Computed values

orthorhombic MgCdZnTe3 [Imm2, orthorhombic], (010) surface, thickness t = 4.5 Å
functional: PET-OMAD-S+D3(BJ) (machine-learned potential)
surface energy γ: 0.47 J/m²